First-principles data

When NdRh2Sb2 (P4/nmm) is calculated with r2SCAN meta-GGA (remark: 4f moments left out; the magnetic order is undecided), the max. atomic moment is 0.36 Bohr magnetons, the spontaneous magnetization is 0.04 T, the Fermi-level spin polarization magnitude is 3 % and the energy advantage of parallel spin alignment over the best alternative arrangement is 0.0 meV per magnetic atom.

When Pd(111)-supported Ag3Cu at a temperature of 100 °C is calculated with VASP (RPBE), the d-band center is -3.63 eV, the minimum energy change for swapping with a second-layer atom is -0.21 eV, the ν(C–O) of atop CO is 2020 cm-1 and the desorption temperature is 145 K.

We ran r2SCAN+rVV10 on PbMgGe2Cl14(0001) surface (P-31c) (against: Si) and found that its ionization potential (semilocal DFT) is 8.35 eV and its electron affinity χ from a semilocal functional is 6.28 eV.

When the point defect Ba(Cs) in Cs2ZnH4 (Pnma) is calculated with the study of a defect (r2SCAN, against HSE06's band edges, with one trapped carrier's self-interaction removed), the defect formation energy for a midgap Fermi level, minimized over the allowed atomic chemical potentials is 1.03 eV.

We ran r2SCAN meta-GGA on RbGaH2 (Pnma) and found that its calculated bandgap is 1.52 eV.

When NiSi2 on Si, type A, doped to 3 × 10²⁰ cm⁻³ is calculated with PBEsol interface lineup with HSE06 bulk band edges including spin-orbit coupling, the Schottky barrier height for electrons is 0.605 eV.

We ran r2SCAN meta-GGA on CaPd6Bi (I4/mmm) and found that its calculated bandgap is 0.00 eV.

We ran r2SCAN meta-GGA on RaSrNi2Si2 (Pmc2_1) and found that its enthalpy of formation is -0.47 eV per atom.

We ran r2SCAN meta-GGA on InTiAsO6 (P312) and found that its enthalpy of formation is -2.14 eV per atom.

We ran r2SCAN meta-GGA on SrTa4W3As2 (P4/mmm) and found that its enthalpy of formation is -0.34 eV per atom.

When RbNaMg2H6 (P4/mmm) is calculated with r2SCANh, the enthalpy of formation is -0.30 eV per atom.

We ran r2SCAN meta-GGA on C15b Laves phase CaMgNi4 and found that its average volume per atom is 14.0 Å³ per atom.

We ran DD-r2SCANH with spin-orbit coupling on LiI·H2O (Cmcm) and found that its calculated bandgap is 6.07 eV.

We ran DD-r2SCANH with spin-orbit coupling on tetragonal ZrOS (P4/nmm) and found that its calculated bandgap is 1.72 eV.

When LaN (Cmcm) is calculated with r2SCAN meta-GGA, the ρ is 6.44 g cm⁻³, the formation energy ΔE_cp relative to the most competing phases is 149 meV/atom and the cohesive energy of the solid is 5.74 eV per atom. As measured, LaN (Fm-3m) has a density of 6.9 g/cm³ (X-ray density) and a cohesive energy of 1205 kJ/mol (heats of formation).

When Mg3BN3 (P63/mmc) is calculated with r2SCAN meta-GGA, the magnetization M is 0.00 μB/atom.

We ran r2SCAN meta-GGA on CaBPO5 (P3_121) and found that its ρ is 3.16 g cm⁻³, its formation energy ΔE_cp relative to the most competing phases is -7 meV/atom and its cohesive energy of the solid is 6.11 eV per atom. As measured, CaBPO5 (P3121) has a density of 3.15 g/cm³ (trigonal, X-ray density).

We ran r2SCAN meta-GGA on Sr3BN3 (P4/mmm) (gap: HSE06, wavelength: 589, thickness: 500) and found that its calculated Kane parameter E_p for the transition across the lowest direct bandgap is 0.09 eV.

We ran HSE06 hybrid DFT on K5AlO4 (I222) and found that its calculated bandgap is 3.19 eV.

We ran r2SCAN meta-GGA on Ni3Pd2Sb6 (P-3m1) and found that its average volume per atom is 19.5 Å³ per atom.

When CuZr2S4 (Fd-3m) is calculated with r2SCAN meta-GGA, the average volume per atom is 20.1 Å³ per atom.

We ran DFT-LDA on Pb3Cl2F4 (I4/mmm) and found that its average volume per atom is 18.1 Å³ per atom.

When half-Heusler LiMgAs(110) surface is calculated with r2SCAN+rVV10, the surface energy γ is 0.85 J/m^2.

We ran HSE06 hybrid DFT on TlAlS2 (I4/mcm) and found that its calculated bandgap is 1.27 eV.